{"formula": "orthorhombic YBiIrO5", "sg": "Pnma", "xc": "r²SCAN+rVV10", "remark": "the magnetic order is undecided", "magnetic moment [μB per atom]": 0.02}
{"formula": "orthorhombic Pt2GaSe5F", "sg": "Pmmn", "xc": "r²SCAN+rVV10", "magnetic moment [μB per atom]": 0.00}
{"formula": "monoclinic AuAlSi2", "sg": "C2/m", "xc": "DFT (r2SCAN)", "magnetic moment [μB per atom]": 0.00}
{"formula": "orthorhombic Ba3NiTe4", "sg": "Cmcm", "xc": "DFT (r2SCAN)", "remark": "the magnetic order is undecided", "magnetic moment [μB per atom]": 0.04}
{"formula": "BiAuSc2O6", "sg": "P1", "xc": "r²SCAN+rVV10", "magnetic moment [μB per atom]": 0.00}
{"formula": "triclinic CuMn2WO6", "sg": "P1", "xc": "r²SCAN+U+rVV10", "remark": "the magnetic order is undecided", "magnetic moment [μB per atom]": 0.00}
{"formula": "tetragonal PtAuZnGa3", "sg": "P4/nmm", "xc": "DFT (r2SCAN)", "magnetic moment [μB per atom]": 0.00}
{"formula": "hexagonal tin", "sg": "P6/mmm", "xc": "r²SCAN+rVV10", "magnetic moment [μB per atom]": 0.00}
{"formula": "orthorhombic Cu4O", "sg": "Pma2", "xc": "DFT (r2SCAN)", "magnetic moment [μB per atom]": 0.00}
{"formula": "Cu3HfO5", "sg": "P21", "xc": "DFT (r2SCAN)", "magnetic moment [μB per atom]": 0.00}
{"formula": "orthorhombic Ca3Fe2B4C4AsP", "sg": "Aea2", "xc": "DFT-PBEsol", "remark": "the magnetic order is undecided", "magnetic moment [μB per atom]": 0.00}
{"formula": "orthorhombic K2SnTe3", "sg": "Cmce", "xc": "DFT (r2SCAN)", "magnetic moment [μB per atom]": 0.00}